First-principles data

Q: What does GGA-PBEsol give for α-MoGe2(100) (12.6 Å slab)?
A: The D(E) averaged from about 0.2 eV below to about 0.2 eV above E_F is 0.484 states/eV per atom.

Q: What does LDA give for rock salt InN(001) (4.7 Å slab)?
A: The D(E) averaged from about 0.2 eV below to about 0.2 eV above E_F is 0.102 states/eV per atom.

Q: What does LDA give for face-centered cubic Au?
A: The D(E) averaged from about 0.2 eV below to about 0.2 eV above E_F is 0.280 states/eV per atom and the average Fermi velocity is 13.45 10⁵ m/s.

Q: What does LDA (VWN) give for an ultrathin sheet of 2H-TaS2 (space group P63/mmc) (number of layers: 4)?
A: The D(E) averaged from about 0.2 eV below to about 0.2 eV above E_F is 0.756 states/eV per atom.

Task: estimate the LDA result for a (101) film of Th2Ag (about 9 Å thick).
Answer: D(E) averaged from about 0.2 eV below to about 0.2 eV above E_F 1.363 states/eV per atom

Task: estimate the GGA-PBE result for a (001) film of Cu2Sb (about 12 Å thick, with Ge for the outermost Sb).
Answer: D(E) averaged from about 0.2 eV below to about 0.2 eV above E_F 0.309 states/eV per atom

Task: estimate the GGA-PBE result for tetragonal Fe2Co3(001) (space group I4/mmm) (7.1 Å slab) (remark: doubtful).
Answer: D(E) averaged from about 0.2 eV below to about 0.2 eV above E_F 0.697 states/eV per atom

Task: estimate the LDA result for cubic NiSi2(111) (space group Fm-3m) (15.6 Å slab).
Answer: D(E) averaged from about 0.2 eV below to about 0.2 eV above E_F 0.327 states/eV per atom

Q: What does GGA-PBEsol give for a (111) film of Mg3Cd (about 13 Å thick, with Li for the outermost Cd) (remark: doubtful)?
A: The D(E) averaged from about 0.2 eV below to about 0.2 eV above E_F is 0.515 states/eV per atom.

Task: estimate the GGA-PBE result for rhombohedral CoNiSi4 (space group R-3m) (remark: doubtful).
Answer: D(E) averaged from about 0.2 eV below to about 0.2 eV above E_F 0.192 states/eV per atom

Q: What does LDA give for orthorhombic WMoN2(100) (space group Imm2) (7.1 Å slab)?
A: The D(E) averaged from about 0.2 eV below to about 0.2 eV above E_F is 0.647 states/eV per atom.

Q: What does LDA give for monoclinic NbWS4 (space group Pm)?
A: The D(E) averaged from about 0.2 eV below to about 0.2 eV above E_F is 0.444 states/eV per atom.

Q: What does LDA give for hexagonal close-packed Re?
A: The D(E) averaged from about 0.2 eV below to about 0.2 eV above E_F is 0.784 states/eV per atom.

Q: What does r²SCAN give for B1 NbC?
A: The D(E) averaged from about 0.2 eV below to about 0.2 eV above E_F is 0.356 states/eV per atom and the average Fermi velocity is 8.422 10⁵ m/s.

Q: What does GGA-PBEsol give for the (100) surface of PaSb2 (space group P4/nmm) (6.4 Å film)?
A: The D(E) averaged from about 0.2 eV below to about 0.2 eV above E_F is 1.453 states/eV per atom.

Q: What does GGA-PBEsol give for a film, in (10-10) orientation, of TaN (about 8 Å thick, with tungsten in place of the outermost tantalum)?
A: The D(E) averaged from about 0.2 eV below to about 0.2 eV above E_F is 0.749 states/eV per atom.

Q: What does GGA-PBE give for tetragonal CoNi2Si6 (space group I4/mmm)?
A: The D(E) averaged from about 0.2 eV below to about 0.2 eV above E_F is 0.168 states/eV per atom.

Task: estimate the WC result for Cu3Au-type Pt3Mn(111) (9.1 Å slab) (remark: doubtful).
Answer: D(E) averaged from about 0.2 eV below to about 0.2 eV above E_F 1.003 states/eV per atom

Q: What does GGA-PBE give for fcc NiH(110) (5.3 Å slab) (remark: doubtful)?
A: The D(E) averaged from about 0.2 eV below to about 0.2 eV above E_F is 0.638 states/eV per atom.

Q: What does LDA give for monoclinic Zr4PtZn(100) (space group C2/m) (21.4 Å slab)?
A: The D(E) averaged from about 0.2 eV below to about 0.2 eV above E_F is 1.009 states/eV per atom.

Task: estimate the r²SCAN result for orthorhombic NbMoAs2(100) (space group Imm2) (6.7 Å slab).
Answer: D(E) averaged from about 0.2 eV below to about 0.2 eV above E_F 0.815 states/eV per atom

Q: What does rSCAN give for hexagonal BeTiB(11-20) (space group P-6m2) (9.8 Å slab)?
A: The D(E) averaged from about 0.2 eV below to about 0.2 eV above E_F is 0.536 states/eV per atom.

Q: What does LDA give for hexagonal CoAg (space group P-6m2)?
A: The D(E) averaged from about 0.2 eV below to about 0.2 eV above E_F is 1.251 states/eV per atom, the average Fermi velocity is 2.856 10⁵ m/s, the degree of spin polarisation around E_F is -76.94 % and the maximum spin magnetic moment on a single atom is 1.827 μB.

Q: What does LDA give for the (001) surface of ZrSi2 (space group Cmcm) (3.7 Å film)?
A: The D(E) averaged from about 0.2 eV below to about 0.2 eV above E_F is 0.578 states/eV per atom.